DFT results

## amorphous In2O3, reaction In-O + NH3 → In-NH2 + H-O of one molecule with one In-O bond, at one 2.24 Å bond picked as typical, with the attacked In bonded to 6 O, and the leaving O to 4 In at angles of 99°, 100° and 103° to the bond, with the molecule beside it, before it reacts
r2SCAN+rVV10 results
remark: a learned potential made the glass; other bonds change too
r(In_attacked–O_leaving): 2.13 Å
distance of the molecule's nitrogen atom from the attacked indium atom: 2.93 Å
separation of the migrating hydrogen from the molecule-derived nitrogen: 1.07 Å
distance between the leaving O and the transferred H: 2.81 Å